DFT results

Compound & Space group & Functional & Remark & Average electron effective mass [m_e] \\
\hline
CsHSe & R3m & LDA & doubtful: it relaxed to a cell whose proportions differ from the given one's by over 8% & 0.28 \\
Cd$_{4}$O$_{2}$SeS & I-4 & r2SCAN & - & 0.08 \\